We ran DFT (r2SCAN) on Ag₂CoSn [P6₃/mmc] (remark: doubtful) and found that its formation energy from the elements is 0.3 eV/atom.